c-BP(110) surface, slab thickness = 9.6 Å by PBEsol -> surface energy 2.20 J/m2
PdY2Ca(110) surface (P4/mmm), slab thickness = 5.0 Å by PBEsol -> work function 2.88 eV
ZnSe (Cmc21) by r2SCAN -> bulk modulus 65 GPa; vs experiment: ZnSe (zincblende, F-43m): bulk modulus 62 GPa (ultrasonic)
NbMo2TiSe8 (Pmm2) by mBEEF (remark: doubtful: it includes the strain energy of another functional's geometry) -> formation energy -0.71 eV/atom
RhWNb6 (Pm-3), neutral rhodium-on-niobium antisite, relative to the pure elements, supercell of 32 atoms by HSE06 (remark: doubtful: it includes the strain energy of another functional's geometry) -> formation energy -0.57 eV
WReSSe3 (Pmn21), sheet, 1 layer by TM (remark: doubtful: the cells may differ in a second way, such as a distortion that only some of them made, so their differences needn't come from the stated change) -> density of states within about 0.2 eV of the Fermi level 0.469 states/eV per atom
GaCuZnBeS4 (I-4) by PBEsol -> volume 17.4 Å³/atom
Y2Ir3GaSi4 (C222), Al substituting for Si (site 3 of 3), 1 in 12 by PBEsol -> density of states within about 0.4 eV of the Fermi level 0.477 states/eV per atom